DFT results

| Formula | Space group | System | Theory | Remark | Result |
|---|---|---|---|---|---|
| AgMgPdSr | R3m, No. 160 | nickel-for-palladium substitution, 1 in 8 | DFT (r2SCAN) | - | substitutional energy 1.49 eV |
| CaPtGe | P21/c | Al substituting for Ge, 25% Al | hybrid DFT (HSE06) | - | near-Fermi-level density of states (DOS, window half-width ≈ 0.4 eV) 0.250 states/eV per atom |
| Ga8As7Sb | Pm | neutral Ga vacancy (site 2 of 8), 32-atom cell | r²SCAN+D3(BJ) | doubtful: the moment doesn't fit the electron count, so bands are partly filled on this k-mesh | calculated maximum bandgap in the neighbourhood of the Fermi energy 0.486 eV; calculated highest occupied to lowest unoccupied eigenvalue gap 0.000 eV |
| HfZrTaSi6 | P2 | Pb substituting for Ta, 1 in 4 | DFT (r2SCAN) | - | near-Fermi-level density of states (DOS, window half-width ≈ 0.4 eV) 0.296 states/eV per atom |
| AlGeTe$_{3}$ | Cmc2$_{1}$, No. 36 | free-standing 2D crystal, 1 layer | vdW-DF2 | - | calculated band-gap energy 0.00 eV |
| (10$\bar{1}$0)-oriented GeNb$_{3}$Si$_{2}$Ti$_{3}$ surface | P$\bar{6}$2m, No. 189 | 17.7 Å film | hybrid DFT (HSE06) | - | workfunction 4.15 eV |
| BaNi2Sn2O7 | I4/mmm | N substituting for O (6-fold site), 1 in 14 | DFT-PBEsol | not the ground state; doubtful: the moment doesn't fit the electron count, so bands are partly filled on this k-mesh | near-Fermi-level density of states (DOS, window half-width ≈ 0.4 eV) 0.318 states/eV per atom; spin polarization near the Fermi level 23.41 %; total spin magnetic moment of the cell 5.601 Bohr magnetons; maximum atom-resolved spin moment 1.139 Bohr magnetons |
| Ca2CoNiN2 | Pmmm | Fe substituting for Co, 1 in 4 | DFT (r2SCAN) | doubtful: the cells may be in different spin or electronic states, so their differences needn't come from the stated change | lattice parameter along the a axis 3.604 Å; unit cell dimension b 3.547 Å; c 6.998 Å; average distance from the impurity site to the 2 nearest atoms 1.854 Å; volumetric strain based on volume per atom 2.679 % |
| (11$\bar{2}$0)-oriented Mg$_{2}$S$_{3}$Te$_{2}$Zn$_{3}$ surface | R3m, No. 160 | 8.2 Å film | hybrid DFT (HSE06) | - | mean distance to the closest neighbouring atom 2.380 Å; slab thickness between the outermost nuclei 7.142 Å; minimum interatomic distance 2.255 Å |
| Au$_{4}$BiIn$_{7}$ | P$\bar{4}$3m, No. 215 | - | SG4 | - | near-Fermi-level density of states (DOS, window half-width ≈ 0.4 eV) 0.344 states/eV per atom |
| Y2Co3Ge | R-3m | Sc substituting for Y, 1 in 8 | DFT (r2SCAN) | - | near-Fermi-level density of states (DOS, window half-width ≈ 0.4 eV) 1.030 states/eV per atom |
| As$_{2}$BeK$_{4}$ | R$\bar{3}$m, No. 166 | selenium-for-arsenic substitution, 1 in 8 | r²SCAN+SOC | doubtful: it includes the strain energy of another functional's geometry | substitutional energy -0.45 eV |
| (0 1 0)-oriented C$_{3}$Ti$_{2}$V$_{2}$ surface | C2/m, No. 12 | 4.5 Å film | hybrid DFT (HSE06) | - | near-Fermi-level density of states (DOS, window half-width ≈ 0.2 eV) 0.415 states/eV per atom |
| FeCo2 | P-3m1 | (10-10) surface, 10.2 Å film | DFT-PBEsol | - | workfunction 4.48 eV |
| AgCuAsO4 | I-4 | neutral Li interstitial, 28-atom cell | BEEF-vdW | - | total spin magnetic moment of the cell 3 Bohr magnetons; maximum atom-resolved spin moment 0.454 Bohr magnetons |
| CoC4N2H4Cl2 | - | sheet | HSEsol | - | E$_{vac}$ − E$_{CBM}$ 4.02 eV |
| (1 1 0)-oriented cobalt(II) pyrophosphate surface | C2/m, No. 12 | 5.0 Å film | HSE12 | - | net spin moment 0.55 μB per atom |
| S$_{8}$Se$_{2}$TaW$_{4}$ | Cm, No. 8 | free-standing 2D crystal, 2 layers | r²SCAN+D3(BJ)-ATM | - | cleavage energy E$_{cl}$ 0.35 J m⁻² |
| Ga$_{6}$SeTe$_{5}$ | - | free-standing 2D crystal | DFT (r2SCAN) | doubtful | E$_{vac}$ − E$_{VBM}$ 5.30 eV |
| Ga$_{3}$InSe$_{3}$Te | Cm, No. 8 | free-standing 2D crystal, 1 layer | MACE-MPA-0+D3(BJ) (machine-learned potential) | - | cleavage energy E$_{cl}$ 0.34 J m⁻² |
| Bi$_{3}$Li$_{4}$SbSr$_{4}$ | I4mm, No. 107 | - | PET-MAD-S 1.6 (machine-learned potential) | - | polycrystalline shear wave velocity 2.188 km s⁻¹; θ$_{D}$^el 233.5 K |
| C$_{2}$HgIKN$_{2}$ | Cmcm, No. 63 | - | r²SCAN+rVV10 | - | calculated maximum bandgap in the neighbourhood of the Fermi energy 2.924 eV; calculated highest occupied to lowest unoccupied eigenvalue gap 2.924 eV |
| Cd$_{3}$SeTe$_{3}$Zn | Cm, No. 8 | - | PET-OMat-S (machine-learned potential) | - | G$_{VRH}$ 15.73 GPa; E$_{VRH}$ 41.52 GPa; maximum zone-centre vibrational frequency of the computational cell 178.3 cm⁻¹; Cd$_{3}$ZnTe$_{4}$–Cd$_{3}$ZnSe$_{4}$ mixing energy (I$\bar{4}$2m endmembers as reference) 6.770 meV/atom; isotropic Poisson ratio (VRH) 0.320; aggregate compressional wave velocity V$_{P}$ 3.300 km s⁻¹ |
| Ag6Al | C2/m | Pt substituting for Ag (next to 11 Ag and 1 Al), 1 in 24 | hybrid DFT (HSE06) | - | substitutional energy -0.51 eV |